{"compound": "nitrogen at the Σ7 (21-30)[0001] symmetric tilt grain boundary in hcp ruthenium", "system": "solute concentration at the boundary of 1 atom/0.61 nm²", "method": "DFT-PBEsol", "remark": "the same calculation in r2SCAN missed its lab check", "minimum segregation energy over all sites, relative to an interstitial site in bulk Ru (negative if bound) [eV]": -1.74}
{"compound": "O at the Ru(0001)/TiN(001) coincidence interface", "system": "areal solute density 1/1.01 nm⁻², commensurate 16:11 surface cells, θ = 4.3°, ε(TiN) = 3.1%, -0.2%", "method": "RPBE", "remark": "not checked against measurements; an idealized interface, with no sites tried inside the TiN", "minimum segregation energy over all sites, relative to an interstitial site in bulk Ru (negative if bound) [eV]": -2.22}